Computed values

* Si-site Zn at the (110) twin boundary in NiSi (MnP structure type), substituting on the most open Si site, one solute atom per 0.68 nm²: r²SCAN (remark: not checked against measurements) segregation energy from a substitutional site in bulk NiSi (negative if bound) 0.02 eV